Simulation summary

## INiO3Sr2 in P4/nmm
r²SCAN+rVV10 results
magnetization M: 0.15 μB/atom

## CoPd4Zn in P4/mmm, at 3 GPa
PBEsol+SOC results
magnetization M: 0.45 μB/atom

## ClCoLaNb2O7 in P4/mmm
r²SCAN-L results
magnetization M: 0.25 μB/atom

## MnCo in Pm-3m, +4.5% uniaxial strain along [001], other dimensions held
WC results
magnetization M: 2.01 μB/atom

## AgMnS2 in P6_3/mmc, fixed AgNiS2 cell
v2-sregTM results
magnetization M: 0.50 μB/atom

## F2FeO8Sb2V in P-1
WC results
magnetization M: 0.22 μB/atom

## CuMn3Pt4 in P4/mmm
DFT-LDA results
remark: not the ground state
magnetization M: 1.46 μB/atom

## Ni7Ge in P-6m2
HISS results
remark: doubtful: the cell isn't fully relaxed
magnetization M: 0.76 μB/atom

## FeNi4 in I4/m
r²SCAN results
magnetization M: 1.17 μB/atom
measured: Ni0.8Fe0.2 (alloy, Fm-3m): saturation moment per atom = 1 μB

## Co10MoNb in R-3
r²SCAN results
magnetization M: 1.10 μB/atom

## Fe2Pd3Pt2Ni in Pmm2
r²SCAN-L results
magnetization M: 0.99 μB/atom

## Fe2CoCuB4 in Imm2
DFT-LDA results
magnetization M: 0.20 μB/atom

## Co3Ni3Pt2 in Pmmm
HSE results
magnetization M: 1.20 μB/atom

## CdMn3Se2Te2 in R3m
GGA-PBEsol results
remark: not the ground state
magnetization M: 1.84 μB/atom

## MgMnSe2 in P-4m2, at 3 GPa
DFT-LDA results
magnetization M: 1.25 μB/atom

## Cr2NiO6Ti in R3
r²SCAN-L results
magnetization M: 0.40 μB/atom